DFT results

1. gas-phase OH⁺ formation via e⁻ + AlCl2(OH) → AlCl2 + OH⁺ + 2e⁻: r2SCAN-D4//ωB97X-D3(BJ) (remark: not checked against measurements) thermochemical threshold at 0 K 18.21 eV
2. Si(OSiH3)⁺ + H + 2e⁻ channel in electron ionization of gaseous SiH(OSiH3): CCSD(T)//ωB97X-D3(BJ) (remark: not checked against measurements) thermochemical threshold at 0 K 9.38 eV
3. gas-phase dissociative electron attachment e⁻ + AlH(nBu) → AlH⁻ + nBu: PBE0-D3(BJ)//ωB97X-D3(BJ) (remark: not checked against measurements) thermochemical threshold at 0 K 1.56 eV
4. the gas-phase dissociative electron attachment e⁻ + PF3 → PF2⁻ + F: B2GP-PLYP-D3(BJ)//ωB97X-D3(BJ) (remark: not checked against measurements) thermochemical threshold at 0 K 4.88 eV
5. gas-phase AsH3⁺ formation via e⁻ + GaCl2(AsH3) → GaCl2 + AsH3⁺ + 2e⁻: PBE0-D3(BJ)//ωB97X-D3(BJ) (remark: not checked against measurements) thermochemical threshold at 0 K 10.10 eV
6. the gas-phase dissociative electron attachment e⁻ + As(CF3)3 → As(CF3)2 + CF3⁻: PBE0-D3(BJ)//ωB97X-D3(BJ) (remark: not checked against measurements) thermochemical threshold at 0 K 0.97 eV
7. the gas-phase dissociative ionization e⁻ + Hf(O)H2 → Hf(O)H⁺ (rearranged) + H + 2 e⁻: ωB97M-V//ωB97X-D3(BJ) (remark: not checked against measurements) thermochemical threshold at 0 K 10.38 eV
8. the gas-phase dissociative ionization e⁻ + SbMe2(NHMe) → SbMe(NHMe)⁺ + CH3 + 2 e⁻: ωB97M-V//ωB97X-D3(BJ) (remark: not checked against measurements) thermochemical threshold at 0 K 9.02 eV
9. gas-phase ion-pair formation e⁻ + SiH2(nPr) → SiH2⁻ + nPr⁺ (rearranged) + e⁻: B2GP-PLYP-D3(BJ)//ωB97X-D3(BJ) (remark: not checked against measurements) thermochemical threshold at 0 K 8.80 eV
10. the gas-phase dissociative electron attachment e⁻ + HfCl3(NMe2) → HfCl2(NMe2) + Cl⁻: ωB97M-V//ωB97X-D3(BJ) (remark: not checked against measurements) thermochemical threshold at 0 K 1.73 eV
11. the gas-phase dissociative ionization e⁻ + SiCl2(OH) → SiCl(OH)⁺ + Cl + 2 e⁻: ωB97M-V//ωB97X-D3(BJ) (remark: not checked against measurements) thermochemical threshold at 0 K 12.01 eV
12. gas-phase dissociative ionization e⁻ + IrCp(CO)(NCMe) → IrCp(CO)⁺ + MeCN + 2 e⁻, NCMe: acetonitrile: B2GP-PLYP-D3(BJ)//ωB97X-D3(BJ) (remark: not checked against measurements) thermochemical threshold at 0 K 8.81 eV
13. gas-phase electron-impact dissociative ionization GeH2(OH2) + e⁻ → H⁺ + GeH(OH2) + 2e⁻: r2SCAN-D4//ωB97X-D3(BJ) (remark: not checked against measurements) thermochemical threshold at 0 K 16.53 eV
14. gas-phase dissociative electron attachment e⁻ + Ru(CO)2(CNMe) → Ru(CO)(CNMe)⁻ + CO, CNMe: methyl isocyanide: r2SCAN-D4//ωB97X-D3(BJ) (remark: not checked against measurements) thermochemical threshold at 0 K 0.89 eV
15. the gas-phase ion-pair formation e⁻ + SiMe3(NH2) → SiMe2(NH2)⁺ + CH3⁻ + e⁻: B2GP-PLYP-D3(BJ)//ωB97X-D3(BJ) (remark: not checked against measurements) thermochemical threshold at 0 K 9.48 eV
16. gas-phase ion-pair formation e⁻ + Mo(dmae)2 → Mo(dmae)⁺ + dmae⁻ + e⁻, dmae: 2-dimethylaminoethoxo: B2GP-PLYP-D3(BJ)//ωB97X-D3(BJ) (remark: not checked against measurements; a ground state's spin is unsure) thermochemical threshold at 0 K 8.80 eV
17. ion-pair production in the gas phase (e + SiOCl(OH) → SiOCl⁺ + OH⁻ + e): CCSD(T)//ωB97X-D3(BJ) (remark: not checked against measurements) thermochemical threshold at 0 K 12.75 eV
18. gas-phase dissociative electron attachment e⁻ + MoO2Cl2(py) → MoO2Cl(py)⁻ + Cl, py: pyridine: B2GP-PLYP-D3(BJ)//ωB97X-D3(BJ) (remark: not checked against measurements) thermochemical threshold at 0 K 2.05 eV
19. gas-phase dissociative electron attachment e⁻ + SiMe(NH2) → SiMe + NH2⁻: CCSD(T)//ωB97X-D3(BJ) (remark: not checked against measurements) thermochemical threshold at 0 K 3.78 eV
20. gas-phase dissociative attachment (e + PH2(SH) → SH⁻ + PH2): CCSD(T)//ωB97X-D3(BJ) (remark: not checked against measurements) thermochemical threshold at 0 K 0.49 eV
21. the gas-phase dissociative ionization e⁻ + GaMe(AsH3) → GaMe⁺ + AsH3 + 2 e⁻: r2SCAN-D4//ωB97X-D3(BJ) (remark: not checked against measurements) thermochemical threshold at 0 K 7.83 eV
22. gas-phase dissociative ionization e⁻ + GaMe2(NSi2H6) → GaMe2 + NSi2H6⁺ (rearranged) + 2 e⁻: PBE0-D3(BJ)//ωB97X-D3(BJ) (remark: not checked against measurements) thermochemical threshold at 0 K 10.02 eV
23. gas-phase dissociative ionization e⁻ + GeF4(PMe3) → GeF4⁺ + PMe3 + 2 e⁻: r2SCAN-D4//ωB97X-D3(BJ) (remark: not checked against measurements) thermochemical threshold at 0 K 15.29 eV
24. electron-induced heterolytic cleavage of gas-phase Zn(OAc) into the Zn cation and the OAc anion: r2SCAN-D4//ωB97X-D3(BJ) (remark: not checked against measurements) thermochemical threshold at 0 K 8.53 eV
25. the gas-phase ion-pair formation e⁻ + YCl3(OH2) → YCl3⁻ + H2O⁺ + e⁻: PBE0-D3(BJ)//ωB97X-D3(BJ) (remark: not checked against measurements) thermochemical threshold at 0 K 12.01 eV
26. gas-phase ion-pair formation e⁻ + YMe2 → YMe⁺ + CH3⁻ + e⁻: PBE0-D3(BJ)//ωB97X-D3(BJ) (remark: not checked against measurements) thermochemical threshold at 0 K 8.57 eV
27. gas-phase dissociative attachment (e + WF(NH2) → NH2⁻ + WF): PBE0-D3(BJ)//ωB97X-D3(BJ) (remark: not checked against measurements; a ground state's spin is unsure) thermochemical threshold at 0 K 3.63 eV
28. TiF⁻ + NH2 channel of dissociative attachment to TiF(NH2) in the gas phase: PBE0-D3(BJ)//ωB97X-D3(BJ) (remark: not checked against measurements) thermochemical threshold at 0 K 3.11 eV
29. gas-phase electron-impact dissociative ionization MoO2Cl(NH2) + e⁻ → O⁺ + MoOCl(NH2) + 2e⁻: PBE0-D3(BJ)//ωB97X-D3(BJ) (remark: not checked against measurements; a ground state's spin is unsure) thermochemical threshold at 0 K 20.09 eV
30. gas-phase dissociative electron attachment e⁻ + WCl5(SMe) → WCl4(SMe) + Cl⁻: B2GP-PLYP-D3(BJ)//ωB97X-D3(BJ) (remark: not checked against measurements) thermochemical threshold at 0 K -1.42 eV
31. reaction InH2Cl(g) + e⁻ → InH2⁻(g) + Cl(g): ωB97M-V//ωB97X-D3(BJ) (remark: not checked against measurements) thermochemical threshold at 0 K 2.86 eV
32. gas-phase ion-pair formation e⁻ + GaMeI → GaI⁺ + CH3⁻ + e⁻: r2SCAN-D4//ωB97X-D3(BJ) (remark: not checked against measurements) thermochemical threshold at 0 K 10.13 eV